Formula	Space group	System	Method	Result
BaNiGe	Pnma	(100) surface, terminated by BaGe over Ni	r2SCAN	perpendicular relaxation of the outermost barium atoms away from the slab's central plane 0.05 angstrom; perpendicular relaxation of the outermost germanium atoms away from the slab's central plane -0.20 angstrom
Y6RuO12	R-3	(10-11) surface, terminated by O over YO	r2SCAN	perpendicular relaxation of the outermost oxygen atoms away from the slab's central plane 0.06 angstrom
NH4Ga(NH3)F4	C2/m	(110) surface, terminated by H over H and NH2	r²SCAN+rVV10	perpendicular relaxation of the outermost hydrogen atoms away from the slab's central plane -0.53 angstrom
K4HgAs2	R-3m	(10-14) surface, terminated by K over As	r²SCAN+rVV10	perpendicular relaxation of the outermost potassium atoms away from the slab's central plane 0.08 angstrom
Sb2O5	C2/c	(110) surface, terminated by O over SbO	r2SCAN	perpendicular relaxation of the outermost oxygen atoms away from the slab's central plane 0.08 angstrom
CaZrGeO5	P-1	(10-2) surface, terminated by O over O and O	r2SCAN	perpendicular relaxation of the outermost oxygen atoms away from the slab's central plane 0.16 angstrom
PbFe2(AsO4)2(OH)2	C2/m	(201) surface, terminated by O over 2 O	r²SCAN+U	perpendicular relaxation of the outermost oxygen atoms away from the slab's central plane -0.16 angstrom
Sr3In(BO3)3	R-3	(31-42) surface, terminated by SrO (out of Sr3B3O5) over O, O, Sr2B3O4 (out of Sr3B3O5) and 2 O	r2SCAN	perpendicular relaxation of the outermost oxygen atoms away from the slab's central plane 0.00 angstrom; perpendicular relaxation of the outermost strontium atoms away from the slab's central plane -0.21 angstrom
LaFe2AsN	Cmcm	(001) surface, terminated by half a plane of LaAs over Fe	r2SCAN	perpendicular relaxation of the outermost lanthanum atoms away from the slab's central plane -0.24 angstrom; perpendicular relaxation of the outermost arsenic atoms away from the slab's central plane -0.06 angstrom
Sn5Te6	R-3m	(0001) surface, ending in Te over Sn	r²SCAN+rVV10	perpendicular relaxation of the outermost tellurium atoms away from the slab's central plane -0.03 angstrom
CsFe3(SeO3)2F6	P-3m1	(10-12) surface, ending in F over O	r²SCAN+U	perpendicular relaxation of the outermost fluorine atoms away from the slab's central plane 0.00 angstrom
VRh	P4/mmm	(100) surface, terminated by half a plane of Rh over V	r2SCAN	perpendicular relaxation of the outermost rhodium atoms away from the slab's central plane -0.18 angstrom
Cu2TeS3	Cc	(010) surface, terminated by CuS over S	r2SCAN	perpendicular relaxation of the outermost copper atoms away from the slab's central plane -0.50 angstrom; perpendicular relaxation of the outermost sulfur atoms away from the slab's central plane 0.11 angstrom
BaCa2Se3	P-3m1	(10-12) surface, terminated by BaCa2Se3 over BaCa2Se3	r²SCAN+rVV10	perpendicular relaxation of the outermost calcium atoms away from the slab's central plane -0.17 angstrom; perpendicular relaxation of the outermost barium atoms away from the slab's central plane 0.14 angstrom
K2PaF7	C2/c	(10-1) surface, terminated by F over K	r2SCAN	perpendicular relaxation of the outermost fluorine atoms away from the slab's central plane -0.10 angstrom
Fe3N	C222_1	(110) surface, terminated by Fe over FeN	r2SCAN	perpendicular relaxation of the outermost iron atoms away from the slab's central plane -0.32 angstrom
CoIr4	I4/m	(110) surface, terminated by half a plane of Co over Ir	r2SCAN	perpendicular relaxation of the outermost cobalt atoms away from the slab's central plane -0.23 angstrom
Ho2Au2Sn	P4_2/mnm	(101) surface, terminated by Au over Ho	r2SCAN	perpendicular relaxation of the outermost gold atoms away from the slab's central plane -0.27 angstrom
MoNiP2	P6_3/mmc	(10-10) surface, terminated by P over MoNi	r2SCAN	perpendicular relaxation of the outermost phosphorus atoms away from the slab's central plane 0.04 angstrom
Bi4SeS5	C2/m	(001) surface, ending in half a plane of S over S and Bi	r²SCAN+rVV10	perpendicular relaxation of the outermost sulfur atoms away from the slab's central plane 0.09 angstrom
B31 RhSi	-	(011) surface, terminated by Si over Rh	r2SCAN	perpendicular relaxation of the outermost silicon atoms away from the slab's central plane -0.29 angstrom
Sc4GeS2	Cmcm	(100) surface, terminated by Sc4GeS2 over Sc4GeS2	r2SCAN	perpendicular relaxation of the outermost scandium atoms away from the slab's central plane -0.23 angstrom; perpendicular relaxation of the outermost germanium atoms away from the slab's central plane 0.04 angstrom; perpendicular relaxation of the outermost sulfur atoms away from the slab's central plane 0.04 angstrom
Ti3P-type La3Ge	-	(100) surface, terminated by La over Ge	r2SCAN	perpendicular relaxation of the outermost lanthanum atoms away from the slab's central plane -0.12 angstrom
TlCl2	I4_1/a	(001) surface, terminated by Cl over Tl	r²SCAN+rVV10	perpendicular relaxation of the outermost chlorine atoms away from the slab's central plane -0.04 angstrom
L12 Ni3Ge	Pm-3m	(110) surface, terminated by half a plane of Ni over NiGe	r2SCAN	perpendicular relaxation of the outermost nickel atoms away from the slab's central plane -0.21 angstrom
AuSn	P2_1/m	(100) surface, terminated by Au over Sn	r2SCAN	perpendicular relaxation of the outermost gold atoms away from the slab's central plane -0.22 angstrom
Pr2O2Te	I4/mmm	(103) surface, terminated by O over Pr2Te	r2SCAN	perpendicular relaxation of the outermost oxygen atoms away from the slab's central plane -0.04 angstrom
La5Sn3O	I4/mcm	(100) surface, terminated by La2Sn over LaSnO	r2SCAN	perpendicular relaxation of the outermost tin atoms away from the slab's central plane -0.17 angstrom; perpendicular relaxation of the outermost lanthanum atoms away from the slab's central plane -0.18 angstrom
TlBi2Cl7	P-1	(010) surface, terminated by Cl over Cl and Cl	r²SCAN+rVV10	perpendicular relaxation of the outermost chlorine atoms away from the slab's central plane 0.18 angstrom
Sc5ZrNi4	P4/mmm	(101) surface, terminated by Ni over Sc and Ni	r2SCAN	perpendicular relaxation of the outermost nickel atoms away from the slab's central plane -0.38 angstrom
Sc4RhPt2Zn	R-3m	(01-12) surface, terminated by half a plane of Pt over 2 Sc	r2SCAN	perpendicular relaxation of the outermost platinum atoms away from the slab's central plane -0.42 angstrom
NaBaPdH3	P63/mmc	(0001) surface, ending in half a plane of Na over BaPdH3	r2SCAN	perpendicular relaxation of the outermost sodium atoms away from the slab's central plane 0.10 angstrom